Crystal & Case & Theory & Remark & Result \\
\hline
Si–C bond cleavage in the SiC or SiCO cluster model Si(CH2SiH3)(OH)2-CH2SiH3 by HF in aqueous solution & 3 further explicit waters, etchant at 1 mol/L, dissociative path & r2SCAN-D4/SMD//B3LYP-D4 & this method missed its lab check & maximum Gibbs energy rise from the reactants or any minimum to a later transition state at 25 °C 133.2 kJ mol⁻¹; log10(k_Eyring/s⁻¹) per bond at 25 °C with 1 mol/L etchant -10.5 \\
cleavage of the Ti–O bond by aqueous HF2⁻ in the Ti(OH)2F-OTi(OH)3 cluster model of TiO2 & 3 further explicit waters, etchant at 1 mol/L, an alternative to the lowest path found, a path on which the metal first binds the new group & ωB97M-V/SMD//B3LYP-D4 & this method missed its lab check; the metal has fewer neighbors than in many solids, so may react far more easily than its film; the metal may hold too few waters; ωB97M-V's barriers on metals are below measured ones; forms with a further bridge, which can be much lower, were left out & maximum Gibbs energy rise from the reactants or any minimum to a later transition state at 25 °C 66.0 kJ mol⁻¹ \\
cleavage of the Ge–Si bond by aqueous OH⁻ in the Ge(SiH3)3-SiH3 cluster model of SiGe & 3 further explicit waters, etchant at 1 mol/L, direct path with no adduct & ωB97M-V/C-PCM//B3LYP-D4 & this method missed its lab check; ωB97M-V's barriers for Ge and SiGe are far above those from measured etch rates & maximum Gibbs energy rise from the reactants or any minimum to a later transition state at 25 °C 130.2 kJ mol⁻¹; log10(k_Eyring/s⁻¹) per bond at 25 °C with 1 mol/L etchant -10.0 \\
ethylenediamine-mediated aqueous Si–N bond hydrolysis in the Si(NHSiH3)2F-NHSiH3 cluster model of SiN_x & 3 further explicit waters, etchant at 1 mol/L, associative path & r2SCAN-D4/SMD//B3LYP-D4 & this method missed its lab check; ωB97M-V's Si-N barriers are far below those from measured etch rates & maximum Gibbs energy rise from the reactants or any minimum to a later transition state at 25 °C 43.4 kJ mol⁻¹; log10(k_Eyring/s⁻¹) per bond at 25 °C with 1 mol/L etchant 5.2 \\
OH⁻ attack on Si(SiH3)3–F (molecular model of silicon after a halogen etch) in water with rupture of the Si–F bond & 2 further explicit waters, etchant at 1 mol/L, associative path & PBE0-D3(BJ)/SMD//B3LYP-D4 & this method missed its lab check; rough, as its top isn't a saddle & maximum Gibbs energy rise from the reactants or any minimum to a later transition state at 25 °C 36.8 kJ mol⁻¹; log10(k_Eyring/s⁻¹) per bond at 25 °C with 1 mol/L etchant 6.3 \\
the aqueous cleavage of the Si-O bond of Si(OH)3-OSi(OH)3 (a cluster model of SiO2) by two HF & 3 further explicit waters, etchant at 1 mol/L, its parts already together, associative path & r2SCAN-D4/SMD//B3LYP-D4 & this method missed its lab check & maximum Gibbs energy rise from the reactants or any minimum to a later transition state at 25 °C 42.7 kJ mol⁻¹; log10 k (Eyring, per bond, k in s⁻¹, 25 °C, 1 M preassociated etchant) 5.3 \\
the aqueous cleavage of the Si-Si bond of Si(OH)3-SiH3 (a cluster model of silicon) by OH⁻ & 6 further explicit waters, etchant at 1 mol/L, associative path & LC-ωPBE-D3(BJ)/SMD//B3LYP-D4 & this method missed its lab check & maximum Gibbs energy rise from the reactants or any minimum to a later transition state at 25 °C 57.8 kJ mol⁻¹; log10(k_Eyring/s⁻¹) per bond at 25 °C with 1 mol/L etchant 2.7 \\
aqueous Si–Br bond breaking by H2O with HF as promoter in Si(SiH3)3–Br (cluster model for Si following halogen-based etching) & 3 further explicit waters, etchant at 1 mol/L, associative path & r2SCAN-D4/SMD//B3LYP-D4 & this method missed its lab check; rough, as its top isn't a saddle & Gibbs free energy of activation ΔG‡ at 25 °C for the greatest climb from the reactants or any previously reached minimum (whether or not on the path) 46.1 kJ mol⁻¹; log10(k_Eyring/s⁻¹) per bond at 25 °C with 1 mol/L etchant 4.7 \\
peracetic acid-mediated oxidation of the Si–H bond of Si(GeH3)2(SiH3)-H (a molecular model of SiGe) in water & 3 further explicit waters, etchant at 1 mol/L, one-step oxidation & PBE0-D3(BJ)/SMD//B3LYP-D4 & this method missed its lab check; B3LYP-D4 and ωB97M-V disagree, so the saddle may be misplaced & maximum Gibbs energy rise from the reactants or any minimum to a later transition state at 25 °C 108.3 kJ mol⁻¹; log10(k_Eyring/s⁻¹) per bond at 25 °C with 1 mol/L etchant -6.2 \\
Si–O bond-breaking reaction of Si(OH)3-OAl(OH)2(H2O) (a molecular model of aluminum silicate) with HF and H3O⁺ acting together in water & 3 further explicit waters, etchant at 1 mol/L, its parts already together, an alternative to the lowest path found, associative path & ωB97M-V/C-PCM//B3LYP-D4 & this method missed its lab check; the metal has fewer neighbors than in many solids, so may react far more easily than its film; the metal may hold too few waters; forms with a further bridge, which can be much lower, were left out & maximum Gibbs energy rise from the reactants or any minimum to a later transition state at 25 °C 68.5 kJ mol⁻¹ \\
breaking of the silicon-silicon bond in Si(OH)F2-SiH3 (a molecular model of silicon) by the F⁻ ion in water & 3 further explicit waters, etchant at 1 mol/L, an alternative to the lowest path found, associative path & ωB97M-V/C-PCM//B3LYP-D4 & this method missed its lab check & maximum Gibbs energy rise from the reactants or any minimum to a later transition state at 25 °C 70.6 kJ mol⁻¹ \\
aqueous cleavage of the Ge-Si bond of GeH-Si at a corner of a ten-atom cage cut from silicon and capped with H, as on a (111) face, with Si elsewhere (a cluster model of SiGe) by HF2⁻ & 3 further explicit waters, etchant at 1 mol/L, direct path with no adduct & LC-ωPBE-D3(BJ)/SMD//B3LYP-D4 & this method missed its lab check; ωB97M-V's barriers for Ge and SiGe are far above those from measured etch rates & maximum Gibbs energy rise from the reactants or any minimum to a later transition state at 25 °C 188.9 kJ mol⁻¹; log10(k_Eyring/s⁻¹) per bond at 25 °C with 1 mol/L etchant -20.3 \\
reaction of the F⁻ anion with the silicon nitride model compound SiF3-NHSiH3 to break the Si–N bond under aqueous conditions & 3 further explicit waters, etchant at 1 mol/L, an alternative to the lowest path found, associative path & DLPNO-CCSD(T)/CBS//B3LYP-D4 plus ωB97M-V/SMD solvation & this method missed its lab check; ωB97M-V's Si-N barriers are far below those from measured etch rates & maximum Gibbs energy rise from the reactants or any minimum to a later transition state at 25 °C 64.9 kJ mol⁻¹ \\
reaction of the silicon oxynitride model cluster Si(NHSiH3)(OSiH3)(OH)-OSiH3 with HF in water to break the Si–O bond & 3 further explicit waters, etchant at 1 mol/L, an alternative to the lowest path found, associative path & ωB97M-V/C-PCM//B3LYP-D4 & this method missed its lab check; a structure keeps a stray imaginary mode & maximum Gibbs energy rise from the reactants or any minimum to a later transition state at 25 °C 62.4 kJ mol⁻¹ \\
aqueous reaction of H3PO4 with Si(OH)2F–NHSiH3 (a molecular model of silicon nitride) to cleave the Si–N linkage & 3 further explicit waters, etchant at 1 mol/L, associative path & PBE0-D3(BJ)/SMD//B3LYP-D4 & this method missed its lab check; ωB97M-V's Si-N barriers are far below those from measured etch rates & maximum Gibbs energy rise from the reactants or any minimum to a later transition state at 25 °C 30.2 kJ mol⁻¹; log10(k_Eyring/s⁻¹) per bond at 25 °C with 1 mol/L etchant 7.5 \\
cleavage of the Ga–P bond by aqueous OH⁻ in the GaCl2(H2O)-PH2 cluster model of GaP & 3 further explicit waters, etchant at 1 mol/L, an alternative to the lowest path found, hydrolysis & r2SCAN-D4/SMD//B3LYP-D4 & this method missed its lab check; the metal has fewer neighbors than in many solids, so may react far more easily than its film; the metal may hold too few waters; ωB97M-V's barriers on metals are below measured ones & maximum Gibbs energy rise from the reactants or any minimum to a later transition state at 25 °C 95.4 kJ mol⁻¹ \\